{"compound": "beta-Ga2O3", "system": "Li–Hf complex (Li_{Ga}–Hf_{Ga}), charge 0, spin 1/2, on the Ga site with 6 O at a mean 2.00 Å and the Ga site with 6 O at a mean 2.00 Å, about C1 symmetry, nucleus: Ga with 6 O at 1.93 to 2.06 Å, 2.06 Å from the atom with the most spin", "method": "HSE06 hybrid DFT", "remark": "the isotropic part lacks core polarization", "isotropic ⁶⁹Ga hyperfine coupling a [MHz]": -44.4, "axial ⁶⁹Ga hyperfine coupling b (A∥ = a + 2b) [MHz]": -0.45}